compound; space group; system; theory; computed absorption onset relative to the band gap [eV]; refractive index n (λ = 589 nm); birefringence Δn at 589 nm; measured
rhombohedral PbZrO₃; No. 161; gap: G0W0, wavelength: 589, thickness: 500; an independent-particle absorption spectrum (r²SCAN+rVV10, shifted to G0W0's gap); 0.00; 2.34; 0.032; PbZrO3 (Pbam): refractive index = 2.2 (at 589 nm, greatest principal value)